When a nitrogen-on-oxygen substitution (N_O) in cubic CaRh3O4 (space group Pm-3n) (site fraction 1/16) is calculated with HSE06, the energy of substitution is 2.26 eV.